amorphous Ga-Zn-O with Ga:Zn = 5:1, O atom (bonded to 2 Ga and 2 Zn at 1.87 to 2.47 Å), defect-free quenched configuration #1 | DFT-r2SCAN (remark: such values missed their lab check; a learned potential made the glass) | ¹⁷O quadrupolar coupling constant C_Q: -4.60 MHz | electric field gradient asymmetry parameter: 0.86
amorphous In-Zn-O with In:Zn = 1:3, O atom (bonded to 1 In and 3 Zn; to 1 In and 2 Zn without the defect; 2.84 Å from the defect) at an O vacancy holding two H (charge +2; as one H on metal and a hydroxyl; the missing O was bonded to 1 In and 3 Zn; nearest metals Zn at 2.0 Å, Zn at 2.3 Å, Zn at 2.4 Å, In at 2.4 Å and Zn at 3.2 Å) | DFT-r2SCAN (remark: such values missed their lab check; a learned potential made the glass) | ¹⁷O quadrupolar coupling constant C_Q: 3.38 MHz | electric field gradient asymmetry parameter: 0.24
In-Ga-Zn oxide (amorphous, 2:1:1 metal atomic ratio), O atom (neighbours Ga at 1.86 Å (which has 4 O), In at 2.18 Å (4 O), In at 2.19 Å (5 O), Zn at 2.22 Å (4 O); 2.68 Å from the defect) at an O vacancy holding one H (charge +1; as H on metal; the missing O was bonded to 2 Ga and 1 Zn; nearest metals Ga at 1.8 Å, Zn at 1.9 Å, Ga at 2.6 Å, Ga at 2.7 Å and Ga at 3.7 Å) | DFT-r2SCAN (remark: such values missed their lab check; a learned potential made the glass) | ¹⁷O quadrupolar coupling constant C_Q: 3.46 MHz | electric field gradient asymmetry parameter: 0.69
In-Ga-Zn oxide (amorphous, 1:2:1 metal atomic ratio), O atom (bonded to 2 In and 2 Zn; 3.56 Å from the defect) at an O vacancy holding one H (charge +1; as H on metal; the missing O was bonded to 1 In, 1 Ga and 1 Zn; nearest metals Ga at 1.7 Å, Zn at 1.9 Å, In at 2.9 Å, Zn at 3.5 Å and Ga at 3.5 Å) | LAK on r2SCAN geometries (remark: such values missed their lab check; a learned potential made the glass; includes a lasting rearrangement of the glass) | ¹⁷O quadrupolar coupling constant C_Q: 1.45 MHz
amorphous In-Ga oxide (In:Ga = 2:1), O atom (bonded to 2 In and 2 Ga; 3.03 Å from the defect) at an O vacancy (charge +2; the missing O was bonded to 1 In and 2 Ga; nearest metals Ga at 2.1 Å, In at 2.4 Å, Ga at 2.6 Å, In at 3.3 Å and In at 3.3 Å) | DFT-r2SCAN (remark: such values missed their lab check; a learned potential made the glass) | ¹⁷O quadrupolar coupling constant C_Q: 2.00 MHz | electric field gradient asymmetry parameter: 0.24
amorphous Ga-Zn-O with Ga:Zn = 1:1, O atom (bonded to 2 Ga and 1 Zn; 3.91 Å from the defect) at interstitial H (charge -1; as a hydroxyl; nearest metals Ga at 2.3 Å, Zn at 2.5 Å, Zn at 2.8 Å, Zn at 2.9 Å and Zn at 3.0 Å) | LAK on r2SCAN geometries (remark: such values missed their lab check; a learned potential made the glass; metals trap two of the electrons, and in HSE06 such forms are almost never as stable as charge +1; includes a lasting rearrangement of the glass) | ¹⁷O quadrupolar coupling constant C_Q: 3.99 MHz
a-InGaZnO<sub>4</sub>, O atom (of a hydroxyl; neighbours Ga at 1.97 Å (which has 5 O), In at 2.15 Å (6 O); H at 0.975 Å; 0.98 Å from the defect) at interstitial H (charge -1; as a hydroxyl; nearest metals Zn at 2.2 Å, Zn at 2.3 Å, Ga at 2.4 Å, In at 2.7 Å and In at 3.0 Å) | LAK on r2SCAN geometries (remark: such values missed their lab check; a learned potential made the glass; it may ionize in a larger cell; metals trap two of the electrons, and in HSE06 such forms are almost never as stable as charge +1; includes a lasting rearrangement of the glass; the sign means little, as η is near 1) | ¹⁷O quadrupolar coupling constant C_Q: 5.52 MHz | electric field gradient asymmetry parameter: 0.99
In-Ga-Zn oxide (amorphous, 3:1:2 metal atomic ratio), O atom (bonded to 3 In and 1 Ga; 3.30 Å from the defect) at an O vacancy holding one H (charge +1; as H on metal; the missing O was bonded to 1 In, 1 Ga and 2 Zn; nearest metals Zn at 2.0 Å, Zn at 2.0 Å, In at 2.5 Å, Ga at 2.9 Å and Ga at 3.2 Å) | DFT-r2SCAN (remark: such values missed their lab check; a learned potential made the glass) | ¹⁷O quadrupolar coupling constant C_Q: 3.29 MHz | electric field gradient asymmetry parameter: 0.66